First-principles data

VMoIr6 [P-6m2] by r2SCAN meta-GGA → mean Bader charge (V) 1.40 e, mean Bader charge (Mo) 1.21 e, mean Bader charge (Ir) -0.43 e
BaSb2Te4 [Cmcm] by r2SCAN+rVV10 → mean Bader charge (Ba) 1.39 e, mean Bader charge (Sb) 0.69 e, mean Bader charge (Te) -0.70 e
Rh6CuIn5 [Cmmm] by r2SCAN meta-GGA → mean Bader charge (Rh) -0.62 e, mean Bader charge (Cu) 0.18 e, mean Bader charge (In) 0.71 e
ThRu3Si2 [P6/mmm] by r2SCAN meta-GGA → mean Bader charge (Th) 1.85 e, mean Bader charge (Ru) -0.88 e, mean Bader charge (Si) 0.39 e
V4AlC2S [P-6m2] by r2SCAN meta-GGA → mean Bader charge (V) 1.24 e, mean Bader charge (Al) -0.26 e, mean Bader charge (C) -1.78 e, mean Bader charge (S) -1.15 e
BaLaAu10 [Pmmm] by r2SCAN meta-GGA → mean Bader charge (Ba) 1.40 e, mean Bader charge (La) 1.79 e, mean Bader charge (Au) -0.32 e
Fe13Si3 [Amm2] by r2SCAN meta-GGA → mean Bader charge (Fe) 0.05 e, mean Bader charge (Si) -0.22 e
Ba2Co12Si7 [P-6] by r2SCAN meta-GGA → mean Bader charge (Ba) 1.09 e, mean Bader charge (Co) -0.29 e, mean Bader charge (Si) 0.18 e
Ca5Au2Cd [I4/mcm] by r2SCAN meta-GGA → mean Bader charge (Ca) 1.28 e, mean Bader charge (Au) -1.95 e, mean Bader charge (Cd) -2.50 e
CaPdAs [P63/mmc] by r2SCAN meta-GGA → mean Bader charge (Ca) 1.46 e, mean Bader charge (Pd) -0.65 e, mean Bader charge (As) -0.82 e
C14H24N6O12S2Zn [P-1] by r2SCAN+rVV10 → mean Bader charge (N) -1.33 e, mean Bader charge (H) 0.32 e, mean Bader charge (Zn) 1.44 e, mean Bader charge (C) 0.83 e, mean Bader charge (O) -1.27 e, mean Bader charge (S) 1.27 e
KCuO2 [Cmcm] by r2SCAN meta-GGA → mean Bader charge (K) 0.86 e, mean Bader charge (Cu) 1.22 e, mean Bader charge (O) -1.04 e
Y2RuRhGe2 [Pmc2_1] by r2SCAN meta-GGA → mean Bader charge (Y) 1.66 e, mean Bader charge (Ru) -1.04 e, mean Bader charge (Rh) -1.12 e, mean Bader charge (Ge) -0.58 e
m-zirconium(IV) oxide by r2SCAN meta-GGA → mean Bader charge (Zr) 2.69 e, mean Bader charge (O) -1.34 e
YMgSi2 [Pnma] by r2SCAN meta-GGA → mean Bader charge (Y) 1.57 e, mean Bader charge (Mg) 1.54 e, mean Bader charge (Si) -1.55 e
Sr4Zr3O10 [Pbca] by r2SCAN meta-GGA → mean Bader charge (Sr) 1.60 e, mean Bader charge (Zr) 2.64 e, mean Bader charge (O) -1.43 e
CaPd2O4 [I4_1/a] by r2SCAN meta-GGA → mean Bader charge (Ca) 1.63 e, mean Bader charge (Pd) 1.14 e, mean Bader charge (O) -0.98 e
YNi3Ga2 [P6/mmm] by r2SCAN meta-GGA → mean Bader charge (Y) 1.71 e, mean Bader charge (Ni) -0.56 e, mean Bader charge (Ga) -0.02 e
C9H6AuClN3PS3 [P-1] by r2SCAN+rVV10 → mean Bader charge (Au) 0.13 e, mean Bader charge (C) 0.02 e, mean Bader charge (P) 2.14 e, mean Bader charge (N) -1.25 e, mean Bader charge (H) 0.13 e, mean Bader charge (S) 0.35 e
Tl2RhF5 [C2/c] by r2SCAN meta-GGA → mean Bader charge (Tl) 0.88 e, mean Bader charge (Rh) 1.67 e, mean Bader charge (F) -0.69 e
Cs5Re3S7 [Cm] by r2SCAN+rVV10 → mean Bader charge (Cs) 0.79 e, mean Bader charge (Re) 1.00 e, mean Bader charge (S) -0.99 e
Zr2Ni12P7 [P-6] by r2SCAN meta-GGA → mean Bader charge (Zr) 1.71 e, mean Bader charge (Ni) 0.10 e, mean Bader charge (P) -0.66 e
LiAcNp2N4 [Cmcm] by r2SCAN meta-GGA → mean Bader charge (Li) 0.84 e, mean Bader charge (Ac) 1.97 e, mean Bader charge (Np) 2.06 e, mean Bader charge (N) -1.73 e
HfSnO4 [Cmmm] by r2SCAN meta-GGA → mean Bader charge (Hf) 2.75 e, mean Bader charge (Sn) 2.61 e, mean Bader charge (O) -1.34 e
Ba3CaU2S9 [P-3m1] by r2SCAN+rVV10 → mean Bader charge (Ba) 1.60 e, mean Bader charge (Ca) 1.47 e, mean Bader charge (U) 2.15 e, mean Bader charge (S) -1.18 e
Y3ZrSb4 [Cmmm] by r2SCAN+rVV10 → mean Bader charge (Y) 1.70 e, mean Bader charge (Zr) 1.59 e, mean Bader charge (Sb) -1.67 e
YSc3C2Te2 [P3m1] by r2SCAN meta-GGA → mean Bader charge (Y) 1.77 e, mean Bader charge (Sc) 1.71 e, mean Bader charge (C) -2.23 e, mean Bader charge (Te) -1.22 e
Ti2Ni2RhPtAl2 [P-4m2] by r2SCAN meta-GGA → mean Bader charge (Ti) 1.50 e, mean Bader charge (Ni) -0.83 e, mean Bader charge (Rh) -2.27 e, mean Bader charge (Pt) -2.55 e, mean Bader charge (Al) 1.75 e
Sc4SnGeC [Cmcm] by r2SCAN meta-GGA → mean Bader charge (Sc) 1.58 e, mean Bader charge (Sn) -2.02 e, mean Bader charge (Ge) -2.07 e, mean Bader charge (C) -2.24 e
RbNdW2O8 [C2/c] by r2SCAN meta-GGA → mean Bader charge (Rb) 0.88 e, mean Bader charge (Nd) 2.31 e, mean Bader charge (W) 3.07 e, mean Bader charge (O) -1.17 e
CoPd2Se6 [C2/m] by r2SCAN+rVV10 → mean Bader charge (Co) 0.56 e, mean Bader charge (Pd) 0.29 e, mean Bader charge (Se) -0.19 e
Mn3Fe5 [Pmm2] by r2SCAN meta-GGA → mean Bader charge (Mn) 0.12 e, mean Bader charge (Fe) -0.07 e